Computed values

Compound; Space group; System; Theory; Remark; Result
FePO4-II; -; -; r2SCAN+U, with HSE06's ε∞; -; static dielectric constant 12.3
rhombohedral GdCuO3; R-3c; -; r2SCAN+U; -; magnetic moment 0.00 μB per atom
orthorhombic YSe5; Cmcm; (041) slab; r2SCAN+rVV10; -; work function 5.78 eV
SrBON; R-3c; -; DFT-HSE06; -; "computed least direct gap 4.81 eV; computed band gap with spin-orbit coupling 4.77 eV"
Mo3Ir; Pm-3n; (211) surface; DFT-PBEsol; -; work function 4.58 eV
orthorhombic Ti3IrO; Cmcm; -; r2SCAN, for the best-conducting or the mean polarisation; above a zero of ε1 at 0.74 eV that is too damped to count; energy of the lowest plasmon for the best-conducting or the mean polarisation 9.07 eV
Nb9Co4Ge; I4/mcm; -; DFT-r2SCAN; -; formation energy -0.15 eV per atom
rhombohedral InAsO3; R3m; -; r2SCAN+rVV10; -; "density 5.14 g/cm³; energy above competing phases 51 meV/atom; cohesive energy 4.40 eV/atom"
rhombohedral AgSbSe2; R-3m; -; G0W0@r2SCAN; -; "lifetime of electrons at 2 eV by G0W0 23.0 fs; inelastic mean free path of electrons at 2 eV by G0W0 15.4 nm; inelastic mean free path of electrons at 5 eV by G0W0 2.3 nm; lifetime of holes at 2 eV by G0W0 23.7 fs; inelastic mean free path of holes at 2 eV by G0W0 17.3 nm"
tetragonal CuZn2AlS4; I-42m; temperature: 300; DFT-HSE06; -; lattice thermal conductivity along c at 300 K by the Boltzmann equation in HSE06 11.52 W/(m K)
ZnSc2S4 thiospinel; -; -; Boltzmann equation in r2SCAN; -; "share of the lattice thermal conductivity that is tunnelling between modes at 300 K by the Boltzmann equation in r2SCAN 3.77 %; ratio of the best direction's lattice thermal conductivity to the worst's at 300 K by the Boltzmann equation in r2SCAN 1.00; lattice thermal conductivity in its worst direction at 300 K by the Boltzmann equation in r2SCAN 8.98 W/(m K); mean width of the phonons, as a share of their frequency, at 300 K by the Boltzmann equation in r2SCAN 1.53 %; mean lattice thermal conductivity at 300 K by the Boltzmann equation in r2SCAN 8.98 W/(m K); mean lattice thermal conductivity in r2SCAN at 300 K in grains of 20 nm 2.36 W/(m K)"
orthorhombic LiGaTeS; I212121; -; r2SCAN+rVV10; -; computed band gap 2.59 eV